DFT results

We ran r²SCAN+rVV10 on Ca-Ti co-doped wurtzite GaN with 16.7% Ca and 16.7% Ti on the cation sites ((0001) film, in-plane biaxial strain 0%, a single quasi-random Ga32Ca8Ti8N48 configuration) and found that its cell volume normalized per cation site is 24.72 Å³, its c/a axial ratio is 1.589, its mean dimensionless internal parameter, u is 0.3836 and its average in-plane stress (positive = tensile, negative = compressive) is 0.0 GPa.
We ran transition-state theory with Eckart tunneling on PW6B95-D3(BJ)//ωB97X-D3(BJ) on the gas-phase reaction HfCpCl3 + HOSiH2OSiH2OH → Hf(OSiH2OSiH2OH)Cl3 + CpH (second reactant: a molecular model of a pair of neighbouring silanols; surface modeled: silica) (remark: not checked against measurements; a proton relay through the neighboring OH wasn't searched, and can be far lower; another of the model's groups binds in the highest saddle, which may lie too low) and found that its log10 of the bimolecular rate constant in cm³/(molecule·s) at 100 °C (high-pressure limit) is -19.9, its log10 of the bimolecular rate constant in cm³/(molecule·s) at 200 °C (high-pressure limit) is -19.4, its log10 of the bimolecular rate constant in cm³/(molecule·s) at 300 °C (high-pressure limit) is -19.0 and its log10 of the bimolecular rate constant in cm³/(molecule·s) at 400 °C (high-pressure limit) is -18.7.
When an O vacancy in amorphous InGaZnO4 (168-atom sample no. 6, Fermi level at the conduction band minimum, against ½O2) is calculated with DD-PBE0 (remark: a learned potential made the glass; not checked against measurements), the formation energy at the most stable site in charge state +2 is 3.06 eV and the formation energy at the most stable site in charge state 0 is 2.78 eV.
We ran transition-state theory on rev-vdW-DF2//r²SCAN+rVV10 on the reaction Ru(tmm)(CO)3 → C7H5O3Ru* + H* (by C-H scission; Ru(tmm)(CO)3 = tricarbonyl(trimethylenemethane)ruthenium) at a full inhibitor layer of ethanol (bound by EtOH → C2H5O* + ½ H2; 5.7 per nm²), less one molecule per cell, on bare Ru(0001) (1.57 nm² cell, gas at 10 Pa) (remark: not checked against measurements; no path to this product was searched; the inhibitors move aside, over an unknown barrier; with estimated vibrations) and found that its log10 of the net rate per site in s⁻¹ at 150 °C, ignoring competing reactions is -6.8, its log10 of the net rate per site in s⁻¹ at 250 °C, ignoring competing reactions is -5.8 and its log10 of the net rate per site in s⁻¹ at 350 °C, ignoring competing reactions is -5.0.
We ran ωB97X-D3(BJ) on gaseous PhPO3H2⁻ (doublet, anion of: phenylphosphonic acid) (remark: the ion is at best metastable) and found that its Hirshfeld charge on each OH group is -0.1 e, its charge on the P atom from Hirshfeld population analysis (HPA) is 0.41 e, its Hirshfeld partial charge on the oxygen bearing no hydrogen is -0.47 e, its Hirshfeld partial charge on the carbon bearing no hydrogen is -0.22 e, its lowest net charge of one CH group from Hirshfeld population analysis is -0.16 e and its most positive Hirshfeld fragment charge of any CH unit is -0.07 e.
We ran r²SCAN+rVV10 on single Ir atom on freestanding 1H-WSe2 monolayer with two adjacent Se vacancies in the top Se layer (landing site for approach from below) and found that its Bader charge of Ir is -0.11 e, its Ir magnetic moment (Hirshfeld) is 0.65 Bohr magnetons, its total magnetic moment is 1 Bohr magnetons, its distance of closest approach between Ir and Se atoms is 2.33 Å and its distance of closest approach between Ir and W atoms is 2.60 Å.
When the gas-phase ion-pair formation e⁻ + VO(OiPr)3 → V(OiPr)3⁺ + O⁻ + e⁻ is calculated with PBE0-D3(BJ)//ωB97X-D3(BJ) (remark: not checked against measurements), the reaction threshold energy from thermochemistry at 0 K is 10.83 eV.
When polar orthorhombic (Pca21) ZrO2 with Be on 6.25% of the cation sites and compensating vacancies on 3.12% of the O sites (stress-free, one quasi-random Zr30Be2O62 cell, uniform polarization reversal with oxygen crossing the cation planes, through Pbcm) is calculated with r²SCAN (remark: the same calculation in r2SCAN+rVV10 missed its lab check; real films switch at far lower fields), the intrinsic switching field from the maximum slope of the energy path, forward is 20.5 MV/cm and the intrinsic coercive field from max. dE/dP along the path, backward switching is 21.7 MV/cm.
We ran r²SCAN on an In atom (neighbours O at 2.02, 2.11, 2.19 and 2.19 Å; H at 1.91 Å; nearest metal In at 3.04 Å; 1.91 Å from the defect) at interstitial H (charge -1; as H on metal; nearest metals In at 1.9 Å, In at 1.9 Å, Ga at 2.7 Å, Zn at 3.0 Å and Zn at 3.0 Å) in amorphous InGaZnO_x (In/Ga/Zn molar ratio 3/1/1) (remark: not checked against measurements; a learned potential made the glass; usually not the lowest form at this charge; includes a lasting rearrangement of the glass; without the cell's charged background, about 0.2 eV higher per unit of positive charge; with the core hole its sign may differ) and found that its ΔEB(In 1s, initial state) with respect to the pristine-film In average is 0.24 eV and its initial-state contribution to the In 1s binding energy shift, referenced to the same atom with no defect present is -0.22 eV.
When the dissociation step *CCC → *C2 + *C on the Si-terminated (10-12) facet of TaSi2 is calculated with RPBE//rev-vdW-DF2 (remark: not checked against measurements; the surface itself rearranges), the ΔE_rxn (species adsorbed separately) is 0.88 eV.
We ran transition-state theory on r²SCAN+rVV10 on (dimethylamino)trimethylsilane adsorbed on aminated (001) surface of monoclinic HfO2 with bridging NH2 and OH densities of 3.8 and 3.8 nm⁻², respectively (lateral cell area: 1.06 nm²) (remark: not checked against measurements; the slab has a lower form) and found that its activation energy for molecular desorption from the Arrhenius equation at 250 °C is 0.61 eV, its log10(A_des / s⁻¹) for molecular desorption at 250 °C is 17.4, its 150 °C rate constant for desorption as the intact molecule, as log10(k/s⁻¹) is 10.1, its 250 °C rate constant for desorption as the intact molecule, as log10(k/s⁻¹) is 11.5, its 350 °C rate constant for desorption as the intact molecule, as log10(k/s⁻¹) is 12.5 and its 450 °C rate constant for desorption as the intact molecule, as log10(k/s⁻¹) is 13.1.
We ran ωB97X-D3(BJ) on gaseous BCl2(OiPr) (name: dichloro(isopropoxy)borane) and found that its shortest centre–ligand B–Cl bond distance is 1.757 Å, its longest B–Cl distance from the central atom to a ligand is 1.768 Å, its r(B-O) is 1.332 Å, its angle subtended at B by two Cl atoms is 118 deg, its smallest angle subtended at boron by its chlorine and oxygen neighbours is 118 deg and its largest Cl–B–O bond angle is 123 deg.